formula  symmetry  case  method  remark  top optical phonon [cm⁻¹]
Sr4SbPBr2  I-4m2  under 2 GPa  r2SCAN  without LO-TO splitting  264
Cd5HgTe6  P3m1  -  PBEsol  without LO-TO splitting  159
Pb3HgS2Te2  P3m1  -  LDA  without LO-TO splitting  230
Sr2ZnTe2F2  P-4m2  ε_biax = +3.6% in the (100) plane  r2SCAN  without LO-TO splitting  269